DFT results

* gas-phase reaction Ta(nPr)Cl4 → TaCl4 + nPr: r²SCAN-D4//PBE0-D3(BJ) bond-breaking enthalpy at 298 K 203.7 kJ/mol